Computed values

- tetragonal Ba2Ca2Bi2Se (I4/mmm): hybrid DFT (HSE06) calculated least direct gap 0.99 eV, calculated band gap with spin-orbit coupling 0.43 eV, calculated least direct gap with spin-orbit coupling 0.43 eV
- rhombohedral Cs5AgSb2 (R-3m): hybrid DFT (HSE06) calculated least direct gap 1.90 eV, calculated band gap with spin-orbit coupling 1.48 eV, calculated least direct gap with spin-orbit coupling 1.85 eV
- cubic Cs2MnGeCl6 (Fm-3m): hybrid DFT (HSE06) calculated least direct gap 3.56 eV
- monoclinic Ti(TeO3)2 (P21/c): hybrid DFT (HSE06) calculated least direct gap 4.07 eV, calculated band gap with spin-orbit coupling 4.02 eV, calculated least direct gap with spin-orbit coupling 4.05 eV
- Ba3P2O2S6 (P-3m1): hybrid DFT (HSE06) calculated least direct gap 3.06 eV, calculated band gap with spin-orbit coupling 3.06 eV
- monoclinic neodymium pentaphosphate (P21/c): hybrid DFT (HSE06) (remark: 4f levels left out) calculated least direct gap 7.54 eV
- orthorhombic Bi2SeS2 (Immm): r2SCAN+rVV10 calculated least direct gap 1.06 eV, calculated band gap with spin-orbit coupling 0.32 eV
- RbKPbO3 (C2/c): hybrid DFT (HSE06) calculated least direct gap 2.89 eV, calculated band gap with spin-orbit coupling 2.91 eV, calculated least direct gap with spin-orbit coupling 2.91 eV
- monoclinic NaLaFeWO6 (P21): hybrid DFT (HSE06) calculated least direct gap 2.43 eV, calculated band gap with spin-orbit coupling 2.29 eV
- trigonal Rb3NaCr2Br9 (P-3m1): r2SCAN+U+rVV10 calculated least direct gap 0.20 eV
- trigonal NaLiNpF6 (P-31c): hybrid DFT (HSE06) calculated least direct gap 4.21 eV
- orthorhombic CuPdPtS4 (Imma): hybrid DFT (HSE06) calculated least direct gap 0.55 eV